H-covered GaN(0001) surface, reaction GaCl(g) → GaCl* (adsorption of a growth species), θ_H = 0.75 ML, cell area 1.05 nm²
functional: RPBE//r2SCAN+rVV10
remark: not checked against measurements
energy of adsorption (negative when energetically favourable): -0.88 eV

gas-phase reaction [MoF4]2 → 2 MoF4
functional: a collision-limit estimate on ωB97M(2)//PBE0-D3(BJ)
remark: not checked against measurements; a ground state's spin is unsure
log10 k∞ (s⁻¹), upper bound, 200 °C: 7.1
log10 k∞ (s⁻¹), upper bound, 300 °C: 9.0
log10 k∞ (s⁻¹), upper bound, 400 °C: 10.3

tetragonal germanium dioxide, B at the O position, at the chemical-potential limit giving the lowest formation energy, Δμ(B) = -2.26 eV, Δμ(O) = -2.73 eV (elemental references)
functional: r2SCAN with HSE06 band edges
remark: not checked against measurements
energy of formation for net charge +3 with the electron chemical potential at the VBM: -2.43 eV
energy of formation for net charge +2 with the electron chemical potential at the VBM: 0.30 eV
energy of formation for net charge +1 with the electron chemical potential at the VBM: 3.17 eV
energy of formation for net charge -1 with the electron chemical potential at the VBM: 9.58 eV

an isolated pair of neutral Y and W atoms, lowest electronic state found, spin-unrestricted
functional: scalar-relativistic CCSD(T)
remark: unlike r2SCAN's
2M_S at R = 1.8 Å: 3

Re substituting for Mo in free-standing monolayer 2H-MoS2
functional: dielectric-dependent range-separated hybrid r2SCAN
remark: a charge is only barely stable; such values missed their lab check
(0/-1) acceptor level above the valence band: 2.68 eV
(0/-1) acceptor level below the conduction band: 0.08 eV
ε(0/-1) − E_vac: -3.98 eV

excess chlorine atom in a-MoN, mean across supercells
functional: r2SCAN
remark: not checked against measurements; leaves out a cell with no converged saddle; a learned potential made the glass
zero-point correction to the activation energy of permeation (from Cl2 gas): 0.03 eV

theta-alumina, N at the O position, charge-state-specific ground-state geometry
functional: HSE06
remark: not checked against measurements
relaxation volume of the defect with charge +1, electron chemical potential at the VBM: 3.9 Å³
charge-state +1 relaxation volume, Fermi level pinned to the conduction band edge: 11.2 Å³
sensitivity of the defect formation energy to biaxial tensile strain in the (001) plane, charge state +1, electron chemical potential at the VBM: -230 meV/%
linear coefficient of E_f(ε) for uniaxial stress in the [100] direction, ε > 0 in tension, charge state +1, εF at the VBM: -133 meV/%

dissociative ionization of gaseous AlOF into AlO + F⁺ + 2 e⁻ by electron impact
functional: ωB97M-V//ωB97X-D3(BJ)
remark: not checked against measurements
thermochemical threshold Eth(0 K): 23.31 eV

dissociative ionization of gaseous RuClBr into RuCl + Br⁺ + 2 e⁻ by electron impact
functional: B2GP-PLYP-D3(BJ)//ωB97X-D3(BJ)
remark: not checked against measurements; includes a large, rough spin-orbit shift
thermochemical threshold Eth(0 K): 15.06 eV

bixbyite indium oxide, N at the O position next to C at the O position, charge-state-specific ground-state geometry
functional: r2SCAN
remark: not checked against measurements
relaxation volume of the defect with charge +3, electron chemical potential at the VBM: 13.8 Å³
charge-state +3 relaxation volume, Fermi level pinned to the conduction band edge: 30.0 Å³
minimum dE_f/dε over defect orientations for biaxial tensile strain in the (001) plane, q = +3, EF at the VBM: -152 meV/%
max. slope of formation energy vs. (001) biaxial tensile strain across orientational variants of the defect, q = +3, EF = VBM: -139 meV/%
strain sensitivity of the defect formation energy under [110] uniaxial tensile stress, signed minimum over orientations (q = +3, Fermi level at VBM): -68 meV/%
maximum strain derivative of the defect formation energy over orientations, uniaxial tension along [110], charge state +3, Fermi level at the VBM: -31 meV/%

Ca2Pd2Ge in Fdd2, orthorhombic, r2SCAN-relaxed structure, c < a < b
functional: r2SCAN + spin-orbit coupling + Boltzmann transport with a constant relaxation time
remark: the same calculation in r2SCAN missed its lab check on Hall coefficients for a constant mean free path; the mean Hall coefficient's sign depends on the scattering that is assumed; so anisotropic that a polycrystal's value can lie far from the mean
weak-field ordinary Hall coefficient at 295 K with the magnetic field along the a axis: -5.26 ×10⁻¹⁰ m³/C
low-field ordinary Hall constant at 295 K for a field applied along the b direction (positive if hole-like): 9.76 ×10⁻¹⁰ m³/C
RH (ordinary, B → 0, B ∥ c, T = 295 K, negative if electron-like): 24.2 ×10⁻¹⁰ m³/C
direction-averaged initial slope dρ_H/dB of the ordinary Hall resistivity at 295 K (negative if electron-like): 9.55 ×10⁻¹⁰ m³/C

the gas-phase dissociation GeHF2Cl → GeHF2 + Cl
functional: B2GP-PLYP-D3(BJ)//ωB97X-D3(BJ)
remark: not checked against measurements
BDE at 0 K: 4.09 eV

otherwise uncovered Si(001)-2×1 surface, one Ge atom buried just below the reacting site, reaction GeH3* → GeH2* + H* (decomposition of an adsorbed fragment; the group's H moves to a surface Si atom that is two bonds from its site, and its Ge atom bonds to a surface Si atom that is three or more bonds from its site) at the two atoms of one dimer (Si-GeH3 and Si-H), surface cell area 2.36 nm²
functional: r2SCAN+rVV10
remark: other bonds change too; the saddle covers only part of the step; the saddle may be that of another motion
ZPE contribution to the activation energy: -0.10 eV

In-Ga-Zn oxide (amorphous, 2:1:2 metal atomic ratio), Zn atom (bonded to 4 O; 3.07 Å from the defect) at an O vacancy holding one H (charge -1; as H on metal; the missing O was bonded to 2 In, 1 Ga and 1 Zn; nearest metals Zn at 1.9 Å, In at 2.0 Å, In at 2.5 Å, Ga at 2.6 Å and Zn at 3.2 Å)
functional: r2SCAN
remark: such values missed their lab check; a learned potential made the glass; metals trap two of the electrons, and in HSE06 such forms are almost never as stable as charge +1; the sign means little, as η is near 1
⁶⁷Zn quadrupolar coupling constant C_Q: 17.8 MHz
asymmetry parameter η of the electric field gradient tensor: 0.95

SiGe model cluster SiH2F-GeH3 at the second transition state of its silicon–germanium bond scission by HF in aqueous medium, 3 further explicit waters, etchant at 1 mol/L, associative path; at this point: Si-Ge breaks
functional: B3LYP-D4/C-PCM
distance between the central Si and the leaving Ge: 2.929 Å
imag. freq. (abs. value): 105 cm^-1

gas-phase reaction BMe2(OEt) → BHMe2 + MeCHO
functional: PBE0-D3(BJ)
remark: not checked against measurements
one-step activation enthalpy at 298 K: 219.1 kJ/mol
one-step activation entropy at 298 K and 1 bar: 1 J/(mol K)

amorphous InGaZnO4, O atom (bonded to 2 In and 2 Zn; 3.17 Å from the defect) at an O vacancy holding one H (charge +1; as H on metal; the missing O was bonded to 1 In and 2 Zn; nearest metals Zn at 2.0 Å, In at 2.1 Å, Zn at 2.3 Å, Ga at 2.8 Å and Ga at 3.0 Å)
functional: r2SCAN
remark: such values missed their lab check; a learned potential made the glass
¹⁷O quadrupole coupling constant (C_Q): 3.31 MHz
asymmetry parameter η of the electric field gradient tensor: 0.24

O adatom on a freestanding 1T-phase PtS2 monolayer
functional: HSE06
remark: the defect holds the carrier little better than the perfect sheet does; such values missed their lab check
(+1/0) donor level above the valence band: -0.21 eV
(+1/0) donor level below the conduction band: 2.90 eV
ε(+1/0) − E_vac: -7.23 eV
(0/-1) acceptor level above the valence band: 2.85 eV
(0/-1) acceptor level below the conduction band: -0.17 eV
ε(0/-1) − E_vac: -4.16 eV

gaseous Cu(dmap)2, 10 Pa in 100 Pa of N2, dmap: 1-dimethylamino-2-propoxide
functional: unimolecular rate theory on PBE0-D3(BJ)
remark: the same calculation in ωB97M-V missed its lab check on main-group rates
log10 of the total unimolecular decomposition rate constant in s⁻¹ at 100 °C, one-step channels: -6.8
log10 of the total unimolecular decomposition rate constant in s⁻¹ at 200 °C, one-step channels: -2.4
log10 of the total unimolecular decomposition rate constant in s⁻¹ at 300 °C, one-step channels: 0.4
log10 of the total unimolecular decomposition rate constant in s⁻¹ at 400 °C, one-step channels: 2.4
thermal decomposition temperature, defined by k = 0.01 s⁻¹ for total one-step unimolecular decomposition: 215 °C

reaction MoCpCl2* → MoCpCl* + Cl* on Mo(110)
functional: RPBE//rev-vdW-DF2
remark: this method puts whole depositions too far uphill
reaction energy for separately adsorbed reactants and products: -0.52 eV

P63mc ZnO containing 2.6×10²¹ cm⁻³ of In_Zn substitutional defects (6.25% of Zn sites), periodic charge-neutral doping, pristine r2SCAN lattice constants, SOC not included
functional: r2SCAN
remark: not checked against measurements
ratio of doped to pristine band group velocity at the Fermi level, with supercell folding corrected for: 0.96
unfolded-band spectral weight at kF: 88 %
contribution of indium orbitals to the band on the Fermi surface (FS): 15 %
fraction of the band on the replaced host atom prior to doping, at the Fermi surface: 2.6 %

reaction Ru(chd)(CO)2* → Ru(CO)2* + chd* on Al-terminated RuAl(100), chd: 1,3-cyclohexadiene
functional: RPBE//rev-vdW-DF2
remark: this method puts whole depositions too far uphill
reaction energy for separately adsorbed reactants and products: -0.56 eV

gaseous CH2C≡CH, name: propargyl radical
functional: ωB97M-V without VV10//ωB97X-D3(BJ)
remark: not checked against measurements
isotropic static electronic polarizability: 5.78 Å³

dissociation of adsorbed HN(CH3)2 into adsorbed CH3NHCH2 and H on the Al/Co-terminated CoAl(110) surface
functional: optB88-vdW//rev-vdW-DF2
remark: not checked against measurements
reaction energy for separately adsorbed reactants and products: -0.24 eV